[PBEsol] triclinic I4 Ra1 (P-1): bulk modulus B0 = 13 GPa
[SevenNet-l3i5 (machine-learned potential)] cubic Co1 Cr1 Mn1 Si1 (F-43m), neutral Cr-on-Co antisite, 32-site supercell, all Δμ = 0 relative to the elemental phases: E_form = 0.5 eV
[SCAN] tetragonal Hf2 Pd12 Sc1 Ti1 (I4/mmm) (remark: doubtful: it includes the strain energy of another functional's geometry): formation energy per atom = -0.9 eV/atom
[PET-MAD-S 1.6 (machine-learned potential)] monoclinic In1 Mg1 N3 Si1 (Cc): Hill shear modulus = 88.23 GPa, isotropic Young's modulus in the Voigt–Reuss–Hill (VRH) scheme = 223.6 GPa, highest Gamma-point phonon wavenumber of the calculated cell = 874.9 cm⁻¹, νH = 0.267, longitudinal sound speed in the polycrystalline material = 7.611 km s⁻¹, transverse sound velocity vt of the polycrystalline aggregate = 4.291 km s⁻¹
[PBEsol] Cu1 La1 Ni1 Si2, thin film exposing the (100) face, ca. 8 Å thick, in the ordered crystal's own setting, outermost Cu sites occupied by Zn: work function φ = 4.0 eV
[HISS] (10-10) trigonal Br1 Ca2 H3 surface (P-3m1), film thickness 10.0 Å: electron affinity = 1.1 eV
[PET-OMat-S (machine-learned potential)] orthorhombic Ag2 Hf1 Rb2 Te4 (C222): formation energy per atom = -0.8 eV/atom
[r²SCAN+rVV10] (100) tetragonal Co5 Fe4 surface (I4/mmm), film thickness 8.4 Å: γ_surf = 3.1 J m⁻²
[HSE06] Hf4ZrC2N3 (C2/m), (100) surface, 4.7 Å film: computed energy gap = 0.0 eV
[PBEsol] AgCu2PS4 (Pmn21), Br substituting for S (site 1 of 3), 1 in 16: cell spin magnetic moment = 0.998 μ_B, maximum site-projected spin moment = 0.159 μ_B
[HSE06] orthorhombic Ge6 Nb2 Ta1 (C222), Sn dopant on a Ta site, sublattice concentration 1/4: electronic DOS in a window of about ±0.4 eV centered on the Fermi energy = 0.297 states/eV per atom
[SCAN+rVV10] orthorhombic Al6 In2 Sb7 Sn1 (Imm2), widely separated impurity pair (remark: doubtful: the cells may differ in a second way, such as a distortion that only some of them made, so their differences needn't come from the stated change): computed largest Eg near the Fermi energy = 0.583 eV
[r2SCAN] monoclinic In1 Rh2 Y2 (C2/m), La dopant on an Y site, sublattice concentration 1/12: ΔE_sub = 0.3 eV
[r2SCAN] orthorhombic As2 Ca1 (Pnma): atomic volume = 23 A^3/atom
[PBEsol] (001) orthorhombic Ga2 Mg3 Pd3 surface (Cmcm), film thickness 13.1 Å: work function φ = 4.4 eV
[LDA] monoclinic Br4 In1 K2 Na1 (P2/m), neutral K vacancy (site 2 of 2), cell size N_atoms = 32 (remark: doubtful: the moment doesn't fit the electron count, so bands are partly filled on this k-mesh): computed largest Eg near the Fermi energy = 2.821 eV, computed energy of the lowest unoccupied state relative to the highest occupied state = 0.000 eV
[LDA] tetragonal K1 Na2 Ni1 O2 (I4/mmm), neutral Ni vacancy, 30-site supercell, all Δμ = 0 relative to the elemental phases (remark: doubtful: it includes the strain energy of another functional's geometry): E_form = 1.2 eV
[mBEEF] As1 Se2, neutral Se vacancy (next to 1 As) in a sheet, cell size N_atoms = 30 (remark: doubtful): electron affinity = 4.0 eV
[HSE06] Se4 Sn1 V1, S dopant on a Se site (next to 2 Sn and 1 V) in a sheet, 4.17% S-doped (remark: doubtful: the cells may differ in a second way, such as a distortion that only some of them made, so their differences needn't come from the stated change): maximum site-projected spin moment = 1.791 μ_B
[PBEsol] trigonal Au3 Bi1 In1 (P3m1): atomic volume = 22 A^3/atom
[mBEEF] rutile-like Co(dca)2, Fe dopant on a Co site, sublattice concentration 1/4 (remark: doubtful: it includes the strain energy of another functional's geometry): ΔE_sub = -0.2 eV
[r2SCAN] Hf6Sn2Ge (P-62m): formation energy per atom = -0.5 eV/atom
[PET-MAD-S 1.6 (machine-learned potential)] (010) monoclinic Bi1 Rh1 Sr1 surface (P2_1/m), film thickness 9.0 Å: γ_surf = 0.8 J m⁻²
[r2SCAN] double perovskite Sr2CoNbO6 (Fm-3m), Sn dopant on a Co site, sublattice concentration 1/4 (remark: doubtful: two programs disagree under PBEsol): ΔE_sub = -0.7 eV